Crystal	Symmetry	Method	Result	experimental value
Ba3Mo2O8	C2	r²SCAN+U	density 5.53 g/cm^3; formation energy ΔEcp relative to the most competing phases 73 meV/atom	-
rhombohedral germanium(II) selenide	-	r²SCAN+rVV10	density 5.49 g/cm^3; formation energy ΔEcp relative to the most competing phases 54 meV/atom; cohesive energy Ec 3.57 eV/atom	GeSe (Pnma): cohesive energy 642 kJ/mol (heats of formation); GeSe (orthorhombic, Pnma): density 5.52 g/cm³
NiAs2O4	P42/mbc	r²SCAN+U+rVV10	density 4.78 g/cm^3; formation energy ΔEcp relative to the most competing phases -39 meV/atom	-
ZnGaSbTe	Pmm2	r²SCAN+rVV10	density 5.60 g/cm^3; cohesive energy Ec 2.80 eV/atom	-
cerium gallate	Pnma	DFT (r2SCAN)	density 7.32 g/cm^3; formation energy ΔEcp relative to the most competing phases 25 meV/atom; cohesive energy Ec 5.98 eV/atom	CeGaO3 (perovskite): density 7.333 g/cm³ (from unit-cell volume)
LiBiSI2	P3m1	r²SCAN+D4	density 5.17 g/cm^3	-
CdGe2O5	C2/c	DFT (r2SCAN)	density 6.20 g/cm^3; cohesive energy Ec 4.58 eV/atom	-
Cu3Ga7Al4(NH3)4Te2Se16	C2	rev-vdW-DF2	density 4.38 g/cm^3; formation energy ΔEcp relative to the most competing phases 13 meV/atom	-
Heusler Pd2TiIn	-	DFT (r2SCAN)	density 9.50 g/cm^3; cohesive energy Ec 4.43 eV/atom; D(EF) 0.847 per eV per atom	-
Ba2CdZnTe4	I-42m	r²SCAN+rVV10	density 6.19 g/cm^3; formation energy ΔEcp relative to the most competing phases 55 meV/atom; cohesive energy Ec 3.44 eV/atom	-
Cu4CoI5	P1	DFT (r2SCAN)	density 5.75 g/cm^3; formation energy ΔEcp relative to the most competing phases 105 meV/atom; cohesive energy Ec 2.77 eV/atom	-
Mn7As8	Fm-3m	DFT (r2SCAN)	density 5.92 g/cm^3; formation energy ΔEcp relative to the most competing phases 88 meV/atom; cohesive energy Ec 3.37 eV/atom; D(EF) 0.29 per eV per atom	-
Ba12Mg2ZrAs8Te4	P2	r²SCAN+rVV10	density 4.93 g/cm^3; formation energy ΔEcp relative to the most competing phases 38 meV/atom; cohesive energy Ec 4.14 eV/atom	-
Heusler ScNi2Al	-	DFT (r2SCAN)	density 5.81 g/cm^3; formation energy ΔEcp relative to the most competing phases -2 meV/atom; cohesive energy Ec 4.84 eV/atom; D(EF) 0.54 per eV per atom	-
Sr3CuO2(O2)2	P21/c	r²SCAN+U+rVV10	density 4.86 g/cm^3; formation energy ΔEcp relative to the most competing phases 27 meV/atom	-
Ca8As2S5	C2/m	DFT (r2SCAN)	density 2.80 g/cm^3; formation energy ΔEcp relative to the most competing phases 36 meV/atom; cohesive energy Ec 4.54 eV/atom	-
CaGd3Y4N8	I4/mmm	DFT (r2SCAN)	density 6.79 g/cm^3; formation energy ΔEcp relative to the most competing phases 36 meV/atom; cohesive energy Ec 6.03 eV/atom; D(EF) 0.26 per eV per atom	-
GaAl3O6	Pna21	DFT (r2SCAN)	density 4.45 g/cm^3; formation energy ΔEcp relative to the most competing phases 20 meV/atom; cohesive energy Ec 6.05 eV/atom	-
Ho5Pt4	Pnma	DFT (r2SCAN)	density 13.23 g/cm^3; formation energy ΔEcp relative to the most competing phases 6 meV/atom; D(EF) 0.64 per eV per atom	-
InGa2P3	Cc	DFT (r2SCAN)	density 4.38 g/cm^3; cohesive energy Ec 3.50 eV/atom	-
HgSiTe2	I4/mcm	r²SCAN+rVV10	density 6.40 g/cm^3; formation energy ΔEcp relative to the most competing phases 124 meV/atom; cohesive energy Ec 2.65 eV/atom; D(EF) 0.07 per eV per atom	-
ordered Ta0.5Nb0.5Si2	P6422	DFT (r2SCAN)	density 7.38 g/cm^3; formation energy ΔEcp relative to the most competing phases 0 meV/atom; cohesive energy Ec 6.01 eV/atom; D(EF) 0.32 per eV per atom	-
RbLaZnTe3	C2/m	DFT (r2SCAN)	density 4.93 g/cm^3; cohesive energy Ec 3.51 eV/atom	-
Ni3RhTe8	R-3	DFT (r2SCAN)	density 7.97 g/cm^3; formation energy ΔEcp relative to the most competing phases 54 meV/atom; cohesive energy Ec 3.36 eV/atom; D(EF) 0.35 per eV per atom	-